| compound | case | functional | remark | quadrupole coupling C_Q of ¹⁷O [MHz] |
|---|---|---|---|---|
| InGaZnO4 in the amorphous state | O atom (bonded to 2 In and 2 Zn; to 1 In, 1 Ga and 1 Zn without the defect; 1.63 Å from the defect) at an O vacancy (charge +2; the missing O was bonded to 3 In and 1 Zn; nearest metals In at 2.1 Å, Zn at 2.2 Å, In at 2.4 Å, In at 2.9 Å and Ga at 3.0 Å) | HSE06 on r²SCAN geometries | such values missed their lab check; a learned potential made the glass; the sign means little, as η is near 1 | 2.68 |